| formula | case | theory | remark | result |
|---|---|---|---|---|
| tetragonal (P42/nmc) Hf0.5Zr0.5O2 with Sc on 6.25% of the cation sites and compensating vacancies on 1.56% of the O sites | clamped to the polar phase's (111) plane at -3% biaxial strain, in its own lowest orientation, one quasi-random Hf15Zr15Sc2O63 cell | r²SCAN+rVV10 | the tetragonal cell is distorted, and is tetragonal only on average | average Bader charge of Sc 2.13 e; average Bader charge of Hf 2.72 e; average Bader charge of Zr 2.68 e; average Bader charge of O -1.35 e |
| t-ZrO2:Sc (P42/nmc) with 6.25% Sc on the cation sublattice and 1.56% charge-compensating V_O on the O sublattice | clamped to the polar phase's (111) plane at -1% biaxial strain, in its own lowest orientation, one quasi-random Zr30Sc2O63 cell | r²SCAN+rVV10 | - | average Bader charge of Sc 2.12 e; average Bader charge of Zr 2.69 e; average Bader charge of O -1.35 e |
| Pbcn-phase HfO2 with Sc substituting 6.25% of the cations, compensated by O vacancies at 1.56% of O sites | clamped to the polar phase's (001) plane at -3% biaxial strain, in its own lowest orientation, one quasi-random Hf30Sc2O63 cell | r²SCAN+rVV10 | - | average Bader charge of Sc 2.11 e; average Bader charge of Hf 2.73 e; average Bader charge of O -1.36 e |
| polar o-HfO2 with 12.5% of the cations replaced by Sc and 3.12% of the O sites left vacant as compensation | (111) film at +2% biaxial strain, one quasi-random Hf28Sc4O62 cell | r²SCAN+rVV10 | - | average Bader charge of Sc 2.13 e; average Bader charge of Hf 2.72 e; average Bader charge of O -1.37 e |
| monoclinic (P21/c) HfO2 with Sc on 3.12% of the cation sites and F on 1.56% of the anion sites | stress-free, one quasi-random Hf31ScO63F cell | r²SCAN+rVV10 | - | average Bader charge of Sc 2.14 e; average Bader charge of Hf 2.72 e; average Bader charge of O -1.36 e; average Bader charge of F -0.80 e |